ωB97X-D3(BJ) predicts that the gas-phase oxidative addition Ru(cymene) + HF → RuH(cymene)F (cymene: p-cymene) has a r(F-H) for the reacting bond of reactant 2 of 0.93 angstrom, a Mayer bond order of the reacting F-H bond in the second reactant of 0.97 and a q_Hirshfeld(F) in reactant 2 of -0.22 e.